r2SCAN gives CaBO2(OH) (space group P21/c) an elastic constant (C46) of 13.5 GPa. r2SCAN gives CaMg5Ag2 (space group Immm) an elastic constant (C11) of 43.1 GPa, an elastic constant (C12) of 33.0 GPa, an elastic constant (C13) of 41.9 GPa, an elastic constant (C22) of 80.0 GPa, an elastic constant (C23) of 24.6 GPa and an elastic constant (C33) of 63.2 GPa. r²SCAN+rVV10 predicts that CuTe₂I (space group P2₁/c) has an elastic constant (C11) of 68.0 GPa, an elastic constant (C12) of 22.6 GPa, an elastic constant (C13) of 12.7 GPa, an elastic constant (C22) of 21.0 GPa, an elastic constant (C23) of 12.5 GPa and an elastic constant (C33) of 27.7 GPa. r2SCAN predicts that LaMgN3 (space group P-1) has an elastic constant (C44) of 39.0 GPa, an elastic constant (C55) of 71.3 GPa, an elastic constant (C66) of 61.0 GPa, an elastic constant (C14) of -5.0 GPa, an elastic constant (C15) of -10.3 GPa and an elastic constant (C16) of -2.7 GPa. r2SCAN gives CsCd(NO2)3 (space group R3) an elastic constant (C11) of 53.8 GPa, an elastic constant (C12) of 26.2 GPa, an elastic constant (C13) of 25.7 GPa, an elastic constant (C33) of 51.5 GPa, an elastic constant (C44) of 16.1 GPa and an elastic constant (C14) of 2.7 GPa. r²SCAN+rVV10 predicts that C₄H₂₂Cl₃NdO₁₀ (space group P1̄) has an elastic constant (C11) of 40.5 GPa, an elastic constant (C12) of 25.2 GPa, an elastic constant (C13) of 21.0 GPa, an elastic constant (C22) of 47.4 GPa, an elastic constant (C23) of 19.3 GPa and an elastic constant (C33) of 44.9 GPa. r2SCAN gives Rb4Hg3F10 (space group I4/mmm) an elastic constant (C11) of 83.9 GPa, an elastic constant (C12) of 28.0 GPa, an elastic constant (C13) of 32.4 GPa, an elastic constant (C33) of 76.7 GPa, an elastic constant (C44) of 8.4 GPa and an elastic constant (C66) of 8.8 GPa. r2SCAN gives Y2NiZn7 (space group P-4m2) an elastic constant (C11) of 94.8 GPa, an elastic constant (C12) of 83.4 GPa, an elastic constant (C13) of 88.5 GPa, an elastic constant (C33) of 107 GPa, an elastic constant (C44) of 36.0 GPa and an elastic constant (C66) of 41.2 GPa. r2SCAN gives Ni₃B (space group Pnma) an elastic constant (C11) of 330 GPa, an elastic constant (C12) of 201 GPa, an elastic constant (C13) of 225 GPa, an elastic constant (C22) of 360 GPa, an elastic constant (C23) of 189 GPa and an elastic constant (C33) of 341 GPa. r2SCAN predicts that AlGaZnAg₃ (space group P2₁/m) has an elastic constant (C11) of 129 GPa, an elastic constant (C12) of 78.1 GPa, an elastic constant (C13) of 83.7 GPa, an elastic constant (C22) of 121 GPa, an elastic constant (C23) of 67.5 GPa and an elastic constant (C33) of 162 GPa. r²SCAN+rVV10 gives La₅CaTe₆ (space group C2/m) an elastic constant (C46) of 25.1 GPa. r2SCAN gives TiZrSc₃ (space group Amm2) an elastic constant (C11) of 136 GPa, an elastic constant (C12) of 41.7 GPa, an elastic constant (C13) of 29.8 GPa, an elastic constant (C22) of 127 GPa, an elastic constant (C23) of 41.4 GPa and an elastic constant (C33) of 116 GPa. r2SCAN gives Zn₆Cu₅Rh (space group Cmmm) an elastic constant (C11) of 182 GPa, an elastic constant (C12) of 108 GPa, an elastic constant (C13) of 137 GPa, an elastic constant (C22) of 182 GPa, an elastic constant (C23) of 132 GPa and an elastic constant (C33) of 156 GPa. r²SCAN+rVV10 predicts that Ir₂ZnTe₄ (space group Fd3̄m) has an elastic constant (C11) of 131 GPa, an elastic constant (C12) of 63.3 GPa and an elastic constant (C44) of 44.1 GPa. r²SCAN+U predicts that V₃O₅F (space group Pm) has an elastic constant (C44) of 110 GPa, an elastic constant (C55) of 52.3 GPa, an elastic constant (C66) of 100 GPa, an elastic constant (C15) of 3.5 GPa, an elastic constant (C25) of -1.2 GPa and an elastic constant (C35) of -2.5 GPa. r2SCAN predicts that Mg₆LaCa (space group Amm2) has an elastic constant (C44) of 14.0 GPa, an elastic constant (C55) of 15.8 GPa and an elastic constant (C66) of 22.6 GPa. r2SCAN gives Zn₂YbAs₂ (space group P3̄m1) an elastic constant (C11) of 131 GPa, an elastic constant (C12) of 43.7 GPa, an elastic constant (C13) of 39.0 GPa, an elastic constant (C33) of 112 GPa, an elastic constant (C44) of 35.4 GPa and an elastic constant (C14) of 7.3 GPa. r2SCAN predicts that Al₄AuCu₃La₂ (space group P4̄m2) has an elastic constant (C11) of 154 GPa, an elastic constant (C12) of 44.2 GPa, an elastic constant (C13) of 76.1 GPa, an elastic constant (C33) of 123 GPa, an elastic constant (C44) of 50.4 GPa and an elastic constant (C66) of 32.8 GPa. r2SCAN predicts that MoMgCa₂O₆ (space group P2₁/c) has an elastic constant (C46) of 0.0 GPa. r²SCAN+rVV10 gives AuKBr₂Cl₂ (space group C2/c) an elastic constant (C11) of 27.8 GPa, an elastic constant (C12) of 11.7 GPa, an elastic constant (C13) of 10.6 GPa, an elastic constant (C22) of 20.8 GPa, an elastic constant (C23) of 17.0 GPa and an elastic constant (C33) of 23.6 GPa. r2SCAN predicts that AgZr₄ (space group C2/m) has an elastic constant (C46) of 3.1 GPa. r²SCAN+rVV10 gives Al2TeSe4 (space group I4/m) an elastic constant (C11) of 55.6 GPa, an elastic constant (C12) of -3.0 GPa, an elastic constant (C13) of 15.0 GPa, an elastic constant (C33) of 95.4 GPa, an elastic constant (C44) of 23.2 GPa and an elastic constant (C66) of 19.9 GPa. r²SCAN+U gives KCeO2 (space group R-3m) an elastic constant (C11) of 167 GPa, an elastic constant (C12) of 56.2 GPa, an elastic constant (C13) of 33.8 GPa, an elastic constant (C33) of 103 GPa, an elastic constant (C44) of 27.8 GPa and an elastic constant (C14) of 0.6 GPa. r2SCAN predicts that Al₃GaZn₂ (space group C2/m) has an elastic constant (C44) of 20.9 GPa, an elastic constant (C55) of 23.3 GPa, an elastic constant (C66) of 22.5 GPa, an elastic constant (C15) of -8.4 GPa, an elastic constant (C25) of 1.5 GPa and an elastic constant (C35) of 2.1 GPa.